Calculated properties

beta-Si3N4 [P63/m] was studied in GLLB-SC, where its calculated band gap Eg equals 7.3 eV. Measurements on Si3N4 (amorphous) find a band gap of 5.0 eV (approximate value).